Simulation summary

PBEsol on HSE06 geometries run on BN (F-43m), C on B's site next to Si on B's site, charge +1, spin 1/2, about Cs symmetry, nucleus: B with 4 N at 1.54 to 1.57 Å, 2.32 Å from the atom with the most spin (remark: this charge is never the stable one) finished: isotropic ¹¹B hyperfine coupling a = 16.3 MHz, axial ¹¹B hyperfine coupling b (A∥ = a + 2b) = 1.18 MHz, quadrupole coupling eQVzz/h of ¹¹B = 0.34 MHz, net spin on the atom (in its Voronoi cell) = 0.020 electrons
r2SCAN on HSE06 geometries run on 3C-SiC (F-43m), B on C's site next to B on Si's site, 3C polytype, charge -1, spin 1/2, about C3v symmetry, nucleus: B with 3 Si at 1.93 Å and 1 B at 2.06 Å, part of the defect and with the most spin (remark: in a test radical the isotropic part was over 25% off the all-electron value) finished: isotropic ¹¹B hyperfine coupling a = 74.2 MHz, axial ¹¹B hyperfine coupling b (A∥ = a + 2b) = 25.7 MHz
r2SCAN on HSE06 geometries run on HfSiO4 (I41/amd), B on Si's site next to B on Si's site, charge -1, spin 1/2, about C1 symmetry, nucleus: B with 4 O at 1.50 to 1.51 Å, part of the defect, 3.53 Å from the atom with the most spin (remark: this charge is never the stable one; in a test radical the isotropic part was over 25% off the all-electron value) finished: isotropic ¹¹B hyperfine coupling a = -1.44 MHz, axial ¹¹B hyperfine coupling b (A∥ = a + 2b) = 0.49 MHz
r2SCAN on HSE06 geometries run on AlN, (B_{Al} + N_{i}) complex, charge +1, spin 1, about Cs symmetry, nucleus: B with 4 N at 1.61 to 1.63 Å, part of the defect, 1.62 Å from the atom with the most spin (remark: the ground state is unsure; in a test radical the isotropic part was over 25% off the all-electron value) finished: isotropic ¹¹B hyperfine coupling a = 13.9 MHz, axial ¹¹B hyperfine coupling b (A∥ = a + 2b) = 4.94 MHz